We ran r2SCAN meta-GGA on Ag2F6Sr [Cmcm] and found that its net magnetization is 0.00 μB/atom.
When NaFe3Al6Si6O21(BO3)3F [R3m] is calculated with r2SCAN+U, the net magnetization is 0.10 μB/atom.
When CoSc2Zn16 [R3m] is calculated with r2SCAN meta-GGA, the net magnetization is 0.00 μB/atom.
We ran r2SCAN meta-GGA on Ti4Ir7Sn6 [Im-3m] and found that its net magnetization is 0.06 μB/atom.
When Bi2CaMn2 [P-3m1] is calculated with r2SCAN+rVV10, the net magnetization is 0.00 μB/atom.
We ran r2SCAN meta-GGA on GdOSn [P4/nmm] and found that its net magnetization is 0.00 μB/atom.
When (VO)2F4·3H2O [C2/c] is calculated with r2SCAN+U+rVV10, the net magnetization is 0.00 μB/atom.
We ran r2SCAN meta-GGA on LaMn4Si4Y3 [P4mm] and found that its net magnetization is 0.00 μB/atom.
When Co6FeNi [Amm2] is calculated with r2SCAN meta-GGA, the net magnetization is 1.76 μB/atom.
When Pa2PuS3 [C2/m] is calculated with r2SCAN meta-GGA, the net magnetization is 0.00 μB/atom.
We ran r2SCAN meta-GGA on Co2PtV [P4/mmm] and found that its net magnetization is 0.22 μB/atom.
We ran r2SCAN+rVV10 on K2Cu(C2O4)2·4H2O [P21/c] and found that its net magnetization is 0.04 μB/atom.
When Ag2AmKTe4 [I4mm] is calculated with r2SCAN+rVV10, the net magnetization is 0.84 μB/atom.
When Pu4S10U [I4/m] is calculated with r2SCAN meta-GGA, the net magnetization is 1.20 μB/atom.
We ran r2SCAN meta-GGA on TlGdW2O8 [P-3m1] and found that its net magnetization is 0.58 μB/atom.
We ran r2SCAN+U on CuF6Hf [C2/m] and found that its net magnetization is 0.00 μB/atom.
We ran r2SCAN+U on MgMn2O12Si4 [C2] and found that its net magnetization is 0.00 μB/atom.
When CsTl2NpCl8 [P-1] is calculated with r2SCAN+rVV10, the net magnetization is 0.00 μB/atom.
When F2FeN [C2/m] is calculated with r2SCAN+U+rVV10, the net magnetization is 1.00 μB/atom.
When Ni9PdPt2 [P4/mmm] is calculated with r2SCAN meta-GGA, the net magnetization is 0.70 μB/atom.
When K2Te6UY2 [C2/m] is calculated with r2SCAN+rVV10, the net magnetization is 0.00 μB/atom.
We ran r2SCAN meta-GGA on Pd3Sb4Sr2Ti [P-4m2] and found that its net magnetization is 0.00 μB/atom.
We ran r2SCAN meta-GGA on CaCuO8Pu2 [Cmmm] and found that its net magnetization is 0.25 μB/atom.
We ran r2SCAN meta-GGA on Li4S8TiU3 [R-3m] and found that its net magnetization is 0.62 μB/atom.